Simulation summary

Q: What does LDA give for neutral antisite At on the Br sublattice (AtBr) in trigonal GeBrAt (P3m1, trigonal) (relative to the pure elements, supercell of 27 atoms)?
A: The defect formation energy is 0.9 eV.

Q: What does rVV10 give for ZrSnPtSe3Te3 (Cm)?
A: The volume per atom is 28 Å³ per atom.

Q: What does r²SCAN give for Mg substituting for Li in K5LiSb2 (R-3m) (1 in 4)?
A: The theoretical width of the largest electronic gap close to E_F is 0.850 eV and the theoretical gap between the highest occupied and lowest unoccupied levels is 0.000 eV.

Q: What does PBEsol give for the (100) surface plane of tetragonal HfCrN (P4/nmm, tetragonal) (7.7 Å slab) (remark: doubtful)?
A: The net magnetization is 0.2 μB per atom.